Computed values

B3LYP-D4/C-PCM with no outer waters predicts that aqueous [WF3(OH)(H2O)2] (octahedral, triplet) has a shortest bond length from W to F of 1.950 Å, a longest bond length from W to F of 1.997 Å, a bond length from W to hydroxide of 1.915 Å, a shortest bond length from W to water of 2.190 Å and a longest bond length from W to water of 2.262 Å.